First-principles data

* wurtzite zinc telluride, bismuth-on-tellurium substitution, 1/18 substitution: PBEsol length of lattice vector a 4.268 angstrom, c 7.055 angstrom, ⟨d⟩ from the doped site to its 4 NNs 2.635 angstrom, change in average atomic volume 0.291 %